At the CCSD(T)//PBE0-D3(BJ) level, the gas-phase reaction Zn(iBu)Cl → ZnHCl + Me2C=CH2 (remark: not checked against measurements) shows an enthalpy of activation at 298 K (one step) of 195.3 kJ/mol.
At the ωB97M-V//r²SCAN+rVV10 level, the reaction O-H* + HfI4 → O-HfI3* + HI at a full inhibitor layer of acetic acid (bound by AcOH + OH* → C2H3O2* + H2O; 3.4 per nm²) on amorphous SiO2 with 4.1 OH/nm² (slab cell with a surface area of 1.45 nm²) (remark: not checked against measurements; one patch of a glass that a learned potential made; the slab has a lower form) shows a reaction energy to the adsorbed products, relative to the separated reactants of -1.39 eV and an overall reaction energy, separated reactants to separated products of -0.86 eV.
At the TASK on r²SCAN geometries level, Si-substituted InAs (F-43m, 3.7% Si occupancy on the In site, 6.6×10²⁰ cm⁻³) (ordered doping with neutral centers, lattice parameters constrained to undoped r2SCAN+rVV10 values, excluding spin-orbit coupling) (remark: not checked against measurements) shows an EF − EC (rigid-band approximation, undoped host at the same electron concentration) of 1.285 eV and a N(EF) of the undoped host with rigid bands filled to the same electron concentration of 3.5e+21 per eV per cm³.
According to r²SCAN+rVV10, one HF molecule in hydrogenated amorphous carbon (a-C:H) with 36% H (modelled as C96H54) (at one cell's bottleneck, in a ring of 21 C atoms, centred 1.37 Å from the nearest atom of the undisturbed glass, closest contact H to H 1.56 Å) (remark: not checked against measurements; the glass is a bond-switching model) has an overall permeation barrier along the optimal minimum-energy path (MEP) through the glass, referenced to the isolated gas species of 0.52 eV, a bottleneck energy of the easiest diffusion path through the glass, relative to the most stable site of 1.15 eV and a change in the permeation barrier due to zero-point motion of 0.06 eV.
At the rev-vdW-DF2 level, CHC-covered Ni/Si-terminated NiSi(010) (b < a < c setting) (lateral cell area: 1.16 nm²) (remark: not checked against measurements) shows an E_f per adsorbate at 0.9 nm⁻² (average, referenced to CH4(g) and H2(g)) of 2.82 eV.
At the HISS level, self-trapped holes (a peroxide at charge +2) in amorphous InGaZnO4 (cooled at 270 K/ps) (on atoms within a few Å of an O site at the top of the valence band, originally bonded to Zn at 1.94 Å, Zn at 1.99 Å, Zn at 2.00 Å, In at 2.22 Å) (remark: a learned potential made the glass; not checked against measurements, and a related check on crystals missed; a single hole may be bound too weakly; one site in one model; includes a lasting rearrangement of the glass) shows a charge-state transition level (+/2+) under the CBM of 1.71 eV, a charge-state transition level (0/+) under the CBM of 2.82 eV, a charge-state transition level (+/2+) referenced to the VBM of 1.80 eV and a charge-state transition level (0/+) referenced to the VBM of 0.69 eV.
According to HISS, the vacancy-Mn pair (V(Ga)–Mn(Ga)) in GaN (N↑ − N↓ equivalent to 3 μB at q = -2 and 4 μB at q = -3) (remark: a lower electronic state was found; such values missed their lab check) has an E(q = -2, Req of q = -3) − E(q = -2, Req of q = -2) of 0.67 eV, a Huang–Rhys factor for lattice relaxation after the charge-state change -3 → -2, evaluated in charge state -2 of 13, an effective vibrational energy ħΩ of the charge -2 state along the -2/-3 configuration coordinate of 48 meV, an E(q = -3, Req of q = -2) − E(q = -3, Req of q = -3) of 0.68 eV, a Huang–Rhys factor for lattice relaxation after the charge-state change -2 → -3, evaluated in charge state -3 of 13 and an effective vibrational energy ħΩ of the charge -3 state along the -2/-3 configuration coordinate of 46 meV.
According to r²SCAN + SOC + Boltzmann transport, orthorhombic AgCa (Cmcm) (remark: the same calculation in r2SCAN missed its lab check) has an a-axis phonon-limited resistivity at 673 K of 32.2 micro-ohm cm, an electron-phonon resistivity at 673 K along [010] of 29.8 micro-ohm cm, a ρph along the c axis at 673 K of 16.0 micro-ohm cm and an orientationally averaged phonon-limited resistivity at 673 K of 23.6 micro-ohm cm.
According to r²SCAN+rVV10, polar Pca2₁ HfO2 containing Ba on 3.12% of cation sites together with compensating O-site vacancies on 1.56% of O sites (Hf31BaO63 SQS (one configuration), (111) film, in-plane strain 0% biaxial, single domain, long axis labelled 1, polarization axis labelled 3 with its sense taken from the fluorite parent) (remark: not checked against measurements) has an elastic constant C11 of 389 GPa, an elastic constant C22 of 379 GPa, an elastic constant C33 of 380 GPa, an elastic constant C23 of 123 GPa, an elastic constant C13 of 113 GPa and an elastic constant C12 of 144 GPa.
According to r²SCAN-D4//ωB97X-D3(BJ), the electron-attachment-induced fragmentation of an isolated Co(O2CH)2 molecule into isomerized Co(O2CH)⁻ and O2CH (remark: not checked against measurements) has a thermochemical threshold at 0 K of 3.23 eV.
According to r2SCAN meta-GGA, a Ga atom (bonded to 4 O; 3.74 Å from the defect) at interstitial H (charge -1; as H on metal; nearest metals Zn at 1.6 Å, Ga at 2.4 Å, Zn at 2.8 Å, Zn at 2.9 Å and Zn at 3.0 Å) in a-InGaZnO (In:Ga:Zn = 1:3:6) (remark: not checked against measurements; a learned potential made the glass; usually not the lowest form at this charge; without the cell's charged background, about 0.2 eV higher per unit of positive charge; with the core hole its sign may differ) has an initial-state gallium 1s core-electron binding energy minus its mean value in the film without defects of 0.17 eV and a defect-induced initial-state shift in the Ga 1s binding energy of the same atom of 0.04 eV.
According to r²SCAN on r²SCAN+rVV10 geometries, one H2O molecule in Si52N56H16 model of Si-rich a-SiN:H with 13% hydrogen content (remark: not checked against measurements; the glass is a bond-switching model; for the intact gas, which may also react with the glass; may be too low, as a cell with no path isn't counted) has a barrier to permeation (highest point of the easiest path through the glass, relative to the free gas, median from one cell) of 4.43 eV and a barrier to diffusion (highest point of the easiest path through the glass, relative to the lowest site, median from one cell) of 4.82 eV.
At the HSE06 hybrid DFT level, a Sn dopant on a P site in zinc-blende AlP (F-43m) (remark: not checked against measurements) shows a 300 K emission peak width (FWHM) for capture of a VBM hole by the -1 charge state of 0.32 eV.
According to r²SCAN + defect scattering theory, a Cl dopant on a Lu site in cubic LuAl3 (Pm-3m) (remark: not checked against measurements) has a dilute-limit defect resistivity per at.% of 10.6 μΩ cm per at.%.
According to RPBE//r²SCAN+rVV10, the reaction GeH3SiH3(g) + H* → SiH3* + GeH4(g) (exchange with a surface group; the molecule's Si atom gives one of its own H atoms to the leaving group, and takes the surface's) at a surface Si atom on H-covered Si(110) (1.25 nm² cell) (remark: not checked against measurements) has a forward barrier from the adsorbed state of 1.80 eV, a transition-state energy relative to the separated reactants of 1.94 eV, an Ea,rev (from adsorbed products) of 1.66 eV and an overall barrier height including desorption, max(Ej − Ei) over all states i and later states j of 1.94 eV.
According to r²SCAN+rVV10, Si-substituted Hf0.5Zr0.5O2 (monoclinic, P21/c) with a Si cation fraction of 6.25% (fully relaxed, single Hf15Zr15Si2O64 SQS) has an effective CN of Si of 4.4, an average bond length of Si of 1.721 Å, an effective CN of Hf of 6.5, an average bond length of Hf of 2.117 Å, an effective CN of Zr of 6.5 and an average bond length of Zr of 2.128 Å.
At the PBEsol on rescaled r²SCAN geometries level, a free-standing 1.35 nm diameter [100] nanowire of Cu (Fm-3m) (45 atoms per repeat) (remark: this method missed its lab check on elements' work functions) shows an electron work function of 4.45 eV.
According to r²SCAN-D4//ωB97X-D3(BJ), the gas-phase dissociative electron attachment e⁻ + Si(SiMe3)Cl3 → SiCl3 + SiMe3⁻ (remark: not checked against measurements) has a thermochemical threshold at 0 K of 2.61 eV.
At the r²SCAN on HSE06 geometries level, interstitial N in BN (F-43m) (charge +1, spin 1, about D2d symmetry, nucleus: B with 4 N at 1.49 to 1.57 Å, 1.49 Å from the atom with the most spin, mean of 4 alike) (remark: in a test radical the isotropic part was over 25% off the all-electron value) shows an isotropic ¹¹B hyperfine coupling constant of 8.82 MHz and a dipolar hyperfine coupling T of ¹¹B (A∥ = a_iso + 2T) of 4.35 MHz.
At the DD-RSH-CAM level, a Cu dopant on a W site in tungstenite (WS2) (P63/mmc) (remark: less sure for a partly filled d or f shell; a lower state may be missing; this method missed its lab check) shows a charge-state transition level (2-/-) referenced to the VBM of 1.10 eV and a charge-state transition level (2-/-) under the CBM of 0.52 eV.
According to r²SCAN-D4//ωB97X-D3(BJ), SO(OH)2 → SO2(OH) + H (gas phase) (parent molecule: sulfurous acid) (remark: not checked against measurements) has an energy required to break the bond at T = 0 K of 3.40 eV.
At the r2SCAN meta-GGA level, an O atom (neighbours Ga at 1.87 Å (which has 4 O), Ga at 1.98 Å (3 O), Ga at 2.04 Å (5 O), In at 2.40 Å (6 O); 2.9 Å from the defect) at an O vacancy (charge +1; the missing O was bonded to 3 Ga; nearest metals Ga at 1.8 Å, Ga at 2.3 Å, Ga at 2.7 Å, Ga at 2.9 Å and Ga at 3.0 Å) in amorphous In-Ga oxide (In:Ga = 1:2) (remark: not checked against measurements; a learned potential made the glass; it may ionize in a larger cell; this form is never the stable one in HSE06) shows an isotropic ¹⁷O hyperfine constant a_iso of -101 MHz, a principal ¹⁷O hyperfine coupling constant of smallest magnitude of -94.0 MHz, an intermediate-magnitude ¹⁷O A-tensor principal component of -94.0 MHz and a largest-magnitude principal component of the oxygen-17 hyperfine interaction of -117 MHz.
At the ωB97M(2)//PBE0-D3(BJ) level, the gas-phase reaction MoO2I2 → MoO2I + I (remark: not checked against measurements) shows a ΔH_298K of reaction of 288.6 kJ/mol.
At the HSE06 on r²SCAN geometries level, a Zn atom (neighbours O at 1.84, 1.87 and 1.91 Å; nearest metal Zn at 3.02 Å; 3.52 Å from the defect) at interstitial H (charge +1; as a hydroxyl; nearest metals Zn at 2.3 Å, Zn at 2.5 Å, In at 2.6 Å, Zn at 2.9 Å and In at 2.9 Å) in amorphous ternary oxide containing indium and zinc in a mole ratio of 1 to 1 (remark: such values missed their lab check; a learned potential made the glass) shows a ⁶⁷Zn quadrupolar coupling constant C_Q of 52.9 MHz and a ηQ of 0.45.